Computed values

monoclinic In2 Se1 Te2 (Cc, #9), antisite Te on the Se sublattice
functional: DFT-HSE06
E(+/0) - E$_{VBM}$: 0.05 eV
E$_{CBM}$ - E(+/0): 1.64 eV

cubic Ge1 O6 Se2 (Pa$\bar{3}$, #205), As on the Ge site
functional: DFT-HSE06
E(+/−) - E$_{VBM}$: 3.67 eV
E$_{CBM}$ - E(+/−): 1.42 eV

In2Ge2O7 (Fd-3m), Ge vacancy
functional: r2SCAN with HSE06 band edges
E(0/2−) - E$_{VBM}$: 2.29 eV
E$_{CBM}$ - E(0/2−): 0.80 eV
E(2−/4−) - E$_{VBM}$: 2.78 eV
E$_{CBM}$ - E(2−/4−): 0.31 eV

cubic calcium indate (Fd$\bar{3}$m, #227), Cl on the O site
functional: r2SCAN with HSE06 band edges
E(+/0) - E$_{VBM}$: 3.51 eV
E$_{CBM}$ - E(+/0): 0.05 eV

cubic Ba4 Na1 O12 Sb3 (Im$\bar{3}$m, #229), antisite Na on the Sb sublattice
functional: r2SCAN with HSE06 band edges
E(−/2−) - E$_{VBM}$: 1.42 eV
E$_{CBM}$ - E(−/2−): 2.16 eV
E(2−/3−) - E$_{VBM}$: 2.46 eV
E$_{CBM}$ - E(2−/3−): 1.12 eV
E(3−/4−) - E$_{VBM}$: 2.85 eV
E$_{CBM}$ - E(3−/4−): 0.73 eV

trigonal Ge1 Mg1 O6 Te1 (P$\bar{3}$1c, #163), Al on the Ge site
functional: DD-RSH-CAM
remark: further charges may be stable
E(0/−) - E$_{VBM}$: 2.46 eV
E$_{CBM}$ - E(0/−): 4.12 eV

triclinic Bi4 P6 Se18 (P$\bar{1}$, #2), Br on the Se site, site multiplicity 2, Wyckoff letter i, coordinates 0.17, 0.78, 0.3
functional: r2SCAN+rVV10 with HSE06 band edges
E(+/−) - E$_{VBM}$: 1.44 eV
E$_{CBM}$ - E(+/−): 0.60 eV

4H-silicon carbide (P6$_{3}$mc, #186), complex of H in an interstitial position and vanadium on the Si site
functional: DFT-HSE06
E(2+/+) - E$_{VBM}$: 0.66 eV
E$_{CBM}$ - E(2+/+): 2.48 eV
E(+/0) - E$_{VBM}$: 1.24 eV
E$_{CBM}$ - E(+/0): 1.90 eV
E(0/−) - E$_{VBM}$: 2.29 eV
E$_{CBM}$ - E(0/−): 0.85 eV